Task: estimate the vdW-DF-C09 result for Hg2PbMg2Te5 (R3m) (remark: doubtful: it includes the strain energy of another functional's geometry).
Answer: E_f -0.4 eV/atom

Q: What does PBEsol give for Cu4Al3 (Immm)?
A: The E_f is -0.2 eV/atom.

Q: What does r2SCAN give for Al6GaInCo8 (Fmmm) (remark: doubtful: it includes the strain energy of another functional's geometry)?
A: The E_f is -0.4 eV/atom.

Q: What does vdW-DF2 give for CoBaNaH6 (F-43m)?
A: The E_f is -0.4 eV/atom.

Task: estimate the vdW-DF-C09 result for HgPbTe2 (P4/mmm) (remark: doubtful: it includes the strain energy of another functional's geometry).
Answer: E_f 0.0 eV/atom

Task: estimate the PBEsol result for Zr4SiCdC2 (P-6m2).
Answer: E_f -0.7 eV/atom

Q: What does AM05 give for In2Au4SbBi (Fmmm) (remark: doubtful: it relaxed to a cell whose proportions differ from the given one's by over 8%)?
A: The E_f is 0.0 eV/atom.

Q: What does PET-OMat-S (machine-learned potential) give for PtNiGeSi (P4mm)?
A: The E_f is -0.3 eV/atom.